Computed values

| Formula | Symmetry | Theory | Result |
|---|---|---|---|
| CoPd$_{5}$P | P4/mmm | r²SCAN | absorption of a small sphere in water (400 to 700 nm) 14 μm²/μm³; absorption of a small sphere in water (700 to 1350 nm) 4.3 μm²/μm³ |
| LiLaGe$_{2}$ | Pnma | r²SCAN | absorption of a small sphere in water (400 to 700 nm) 10 μm²/μm³; absorption of a small sphere in water (700 to 1350 nm) 4.7 μm²/μm³ |
| La$_{4}$ZnIn | C2/m | r²SCAN | mean Bader basin volume (La) 31.2 Å³; mean Bader basin volume (Zn) 29.8 Å³; mean Bader basin volume (In) 37.6 Å³ |
| NiPS | Pbcn | r²SCAN+rVV10 | calculated least direct gap slope with log volume 3.75 eV; hydrostatic bulk modulus 51.9 GPa |
| CsMg4Pb2 | R-3m | r²SCAN | formation energy -0.19 eV per atom |
| NbVO$_{4}$ | C2/c | HSE06 | calculated least direct gap 2.23 eV |
| BaLaRh$_{2}$Sb$_{2}$ | P$\bar{3}$m1 | r²SCAN+rVV10 | electrons per atom (filled shells, Rh 4d) 8.5; band centre from the Fermi level (filled shells, Rh 4d) -1.98 eV; electrons per atom (filled shells, Sb 5s) 1.6; band centre from the Fermi level (filled shells, Sb 5s) -9.47 eV; electrons per atom (filled shells, Sb 5p) 3.7; band centre from the Fermi level (filled shells, Sb 5p) -2.80 eV |
| MnN (manganese mononitride) | F$\bar{4}$3m | r²SCAN | mean Bader basin volume (Mn) 9.5 Å³; mean Bader basin volume (N) 12.4 Å³ |
| FeRu$_{3}$Al$_{4}$ | I4/mmm | r²SCAN+SOC | magnetic anisotropy constant -1.31 MJ/m³; magnetic anisotropy energy -0.87 meV per magnetic atom |
| NaPbVO5 | C2/c | r²SCAN | energy above hull 18 meV/atom; cohesive energy 4.75 eV/atom; density 5.35 g/cm³; formation energy with spin-orbit coupling -1.875 eV/atom |
| La$_{3}$ZnSi | P$\bar{1}$ | r²SCAN | net magnetic moment 0.17 μB per atom |
| CdBrCl | P3m1 | r²SCAN+rVV10 | calculated least direct gap 3.59 eV |
| RhPd$_{7}$ | Fm$\bar{3}$m | r²SCAN | volume 14.9 Å³ per atom |
| Ca$_{2}$Ni$_{3}$CuP$_{4}$ | P$\bar{4}$m2 | r²SCAN | nearest neighbours (Ni–P) 2.26 Å; nearest neighbours (Cu–P) 2.36 Å; nearest neighbours (Ca–P) 3.00 Å |
| CoPtP | F$\bar{4}$3m | r²SCAN | absorption of a small sphere in water (400 to 700 nm) 15 μm²/μm³; absorption of a small sphere in water (700 to 1350 nm) 5.2 μm²/μm³ |
| Ca$_{3}$BN$_{3}$ | P4/mmm | r²SCAN shifted to the HSE06 gap | refractive index at 589 nm (across c) 2.22; refractive index at 589 nm (along c) 2.71 |